Simulation summary

interstitial H in amorphous InGaZnO4 (cooled at 270 K/ps), 168-atom sample no. 7 | DD-PBE0 (remark: a learned potential made the glass; the activation energy is too high, to judge by measurements) | effective long-range hopping barrier with the deepest site as energy zero, charge +1 1.44 eV
amorphous indium-zinc oxide (1:3 In:Zn), O atom (bonded to 4 Zn; 2.99 Å from the defect) at interstitial H (charge -1; as a hydroxyl; nearest metals Zn at 2.4 Å, In at 2.5 Å, Zn at 2.6 Å, In at 2.6 Å and Zn at 2.8 Å) | r²SCAN (remark: not checked against measurements; a learned potential made the glass; metals trap two of the electrons, and in HSE06 such forms are almost never as stable as charge +1; includes a lasting rearrangement of the glass; without the cell's charged background, about 0.2 eV higher per unit of positive charge; with the core hole its sign may differ) | ΔEB(O 1s, initial state) with respect to the pristine-film O average -0.09 eV | initial-state O 1s core-level binding energy shift relative to the same atom in the defect-free structure 0.32 eV